Calculated properties

Q: What does DFT (PBEsol) give for the cobalt interstitial (Co<sub>i</sub>) in tetragonal titanium nitride (Ti<sub>4</sub>N<sub>5</sub>) (space group I4/m)?
A: The Co binding energy (one added atom) is 0.61 eV, the ΔV<sub>rel</sub>(Co_i) is 0.5 Å^3 and the net cell magnetic moment change ΔM for one added Co atom is 1.21 μB.

Task: estimate the DFT-LDA result for the cobalt interstitial (Co<sub>i</sub>) in monoclinic platinum germanide (Pt<sub>2</sub>Ge<sub>5</sub>) (space group C2/c).
Answer: Co binding energy (one added atom) 0.01 eV, ΔV<sub>rel</sub>(Co_i) 8.1 Å^3 and net cell magnetic moment change ΔM for one added Co atom 0.00 μB